First-principles data

Ag3CuCl4 [R-3m, No. 166] / PBE+D3(BJ) (remark: doubtful: it includes the strain energy of another functional's geometry) / E_f -0.41 eV atom⁻¹